First-principles data

ZrTiPdIn (1 1 0) in P4mm (10.6 Å slab) was studied in DFT-HSE06, where its computed band gap equals 0.00 eV.